We ran r2SCAN on YPt7Si2 (space group I4/mmm) and found that its unscreened free-carrier plasma energy ħω_p is 4.41 eV, its smallest principal Drude plasma energy ħω_p is 3.86 eV, its lowest bulk plasmon energy is 16.94 eV, its solar absorptance at zero transmittance is 43 %, its light transmittance τv of a 10 nm layer is 20 % and its bandwidth of hyperbolic dispersion is 0.00 eV.
We ran r2SCAN on Ba2Zn3In4Ge (space group P-4m2) and found that its unscreened free-carrier plasma energy ħω_p is 3.88 eV, its smallest principal Drude plasma energy ħω_p is 2.26 eV, its lowest bulk plasmon energy is 10.73 eV, its localized surface plasmon resonance quality factor −ε1/ε2 at 633 nm is 0.22, its solar absorptance at zero transmittance is 38 % and its light transmittance τv of a 10 nm layer is 24 %.
We ran r2SCAN on Mn3Ni2RhAs3 (space group Amm2) and found that its mean Mn Bader volume is 11.2 Å^3, its mean Ni Bader volume is 11.9 Å^3, its mean Rh Bader volume is 16.6 Å^3 and its mean As Bader volume is 17.6 Å^3.
We ran r2SCAN on delafossite AgScO2 (space group R-3m) and found that its average Ag Bader charge is 0.52 e, its average Sc Bader charge is 2.09 e and its average O Bader charge is -1.31 e.
We ran r2SCAN on Hf2Pd9Ga (space group P4/mmm) and found that its optical reflectivity R at 450 nm is 62 %, its optical reflectivity R at 550 nm is 61 %, its optical reflectivity R at 633 nm is 59 % and its optical reflectivity R at 650 nm is 59 %.
When KCrSn2Cl8 (space group P-1) is calculated with r²SCAN+U+rVV10, the depth of the other spin channel's band edge below the valence band maximum is 0.00 eV and the E_CBM(opposite spin) − E_CBM is 1.09 eV.
When Na2BaCaBr6 (space group No. 146) is calculated with r²SCAN+rVV10, the convex hull distance ΔE_hull is 52 meV atom⁻¹, the crystal binding energy relative to isolated atoms is 3.68 eV atom⁻¹ and the volumetric mass density is 3.57 g/cm^3.
When RbCdVBr6 (space group C2) is calculated with r²SCAN+U+rVV10, the nearest-neighbour V–Br distance is 2.54 Å, the nearest-neighbour Cd–Br distance is 2.75 Å and the nearest-neighbour Rb–Br distance is 3.36 Å.
We ran r2SCAN on Fe2CuAl (space group No. 139) and found that its average Fe Bader charge is -0.22 e, its average Cu Bader charge is -0.98 e and its average Al Bader charge is 1.43 e.
We ran r²SCAN shifted to the HSE06 gap on RbH5P2O8 (space group No. 15) and found that its long-wavelength limit of the optical refractive index n∞ is 1.50, its ε∞ is 2.25, its real refractive index (589 nm) is 1.51, its Δn(λ → ∞) is 0.055, its birefringence at a wavelength of 589 nm is 0.056 and its Abbe's number is 89.
When Dy3AlC (space group No. 221) is calculated with r2SCAN, the Dy-5d N(EF) per eV per Dy atom is 0.14, the Al-3p N(EF) per eV per Al atom is 0.099 and the C-2p N(EF) per eV per C atom is 0.052.
When Sr2CuTiS5 (space group Cmc21) is calculated with r2SCAN, the nearest-neighbour Cu–S distance is 2.22 Å, the nearest-neighbour Ti–S distance is 2.40 Å and the nearest-neighbour Sr–S distance is 2.92 Å.
We ran r2SCAN on RhPtSn2 (space group P-3m1) and found that its Sn 5p orbital occupancy per atom is 2.4 and its normalized first moment of the occupied Sn 5p projected density of states about EF is -3.60 eV.
We ran r²SCAN+rVV10 shifted to the HSE06 gap on NaLiY2Te4 (space group P2/m) and found that its long-wavelength limit of the optical refractive index n∞ is 2.66, its ε∞ is 7.09, its real refractive index (589 nm) is 3.01, its Δn(λ → ∞) is 0.143, its birefringence at a wavelength of 589 nm is 0.269 and its energy at which direct absorption first reaches 1 per micrometre is 2.81 eV.
When CaGa2S4 (space group No. 70) is calculated with r2SCAN, the electron m* (∥ c) is 0.50 mₑ, the electron effective mass along the a axis is 0.67 mₑ and the conduction-band effective mass along b is 1.6 mₑ.
We ran r2SCAN on CsBa2PuO6 (space group No. 14) and found that its volume is 20 Å3/atom.
When PdIrTe4 (space group No. 10) is calculated with r²SCAN+rVV10, the elastic constant C46 is 3.8 GPa.
When C30H26Co3O16 (space group No. 2) is calculated with r²SCAN+rVV10, the effective mass of electrons is 18.00 mₑ.
We ran r²SCAN+U+rVV10 on Ti2IBrCl2 (space group Pmn21) and found that its nearest-neighbour Ti–Cl distance is 2.56 Å, its nearest-neighbour Ti–Br distance is 2.71 Å and its nearest-neighbour Ti–I distance is 2.89 Å.
When Ca2MgZn3Ge4 (space group P-4m2) is calculated with r2SCAN, the average Ca Bader charge is 1.42 e, the average Mg Bader charge is 1.56 e, the average Zn Bader charge is -0.01 e and the average Ge Bader charge is -1.09 e.
We ran r2SCAN on Ti2CoCu (space group No. 123) and found that its net spin moment is 0.0 μB/atom.
When Ba6Ag3Zn (space group No. 11) is calculated with r2SCAN, the formation energy from the elements is -0.2 eV atom⁻¹.
When Sr4RuO6 (space group R-3c) is calculated with r2SCAN, the Ru 4d orbital occupancy per atom is 5.9, the Ru 4d-band center vs. VBM (occupied states) is -3.87 eV, the O 2p orbital occupancy per atom is 5.2 and the O 2p-band center vs. VBM (occupied states) is -3.38 eV.
When HfTi3Al2 (space group No. 164) is calculated with r2SCAN, the modulus of the aluminum nuclear quadrupole coupling e²Qq/h is 3.54 MHz and the highest nuclear quadrupole resonance frequency of aluminum is 1.06 MHz.
We ran r2SCAN on CrNi9Al2 (space group No. 123) and found that its Fermi-level density of states is 0.74 per eV per atom.
When Sr5In5Si (space group P-6m2) is calculated with r2SCAN, the Sr-4d N(EF) per eV per Sr atom is 0.35, the In-5s N(EF) per eV per In atom is 0.027, the In-5p N(EF) per eV per In atom is 0.37 and the Si-3p N(EF) per eV per Si atom is 0.66.
We ran r2SCAN on NbPt9Al2 (space group No. 123) and found that its absorption cross section per unit volume of a small sphere in water from 400 to 700 nm is 8.5 μm²/μm³ and its absorption cross section per unit volume of a small sphere in water from 700 to 1350 nm is 2.7 μm²/μm³.
We ran r2SCAN on Na6InSn2 (space group No. 166) and found that its theoretical band-gap energy (incl. SOC) is 0.00 eV.
We ran r2SCAN on Ce6Si4S17 (space group P-1) and found that its theoretical minimum direct energy gap is 0.71 eV. As measured, it has a band gap of 2.56 eV (triclinic).
When YInSeS (space group No. 187) is calculated with r²SCAN+rVV10, the rigidity modulus is 25.0 GPa, the Young's modulus is 63.3 GPa, the Poisson's ratio ν is 0.27, the volumetric mass density is 4.92 g/cm^3, the bulk modulus (K) is 45.5 GPa and the universal anisotropy index (5G_V/GR + KV/KR − 6) is 0.04.
When YCo2CmO6 (space group No. 26) is calculated with r²SCAN+U, the abs(ms) on Cm (SOC) is 6.16 μB.
When Cs2CrH4F10 (space group No. 14) is calculated with r²SCAN+U, the magnetisation μ0M is 0.094 T.